Simulation summary

## HfZrO₄ (HZO) (No. 7), Au-on-Hf substitution, total spin moment of 0 μB in the -1 charge state and 1 μB in the -2 charge state
HSE results
remark: such barriers missed their lab check, and real ones can be far lower
electron capture barrier from Marcus theory (initial charge state -1): 0.35 eV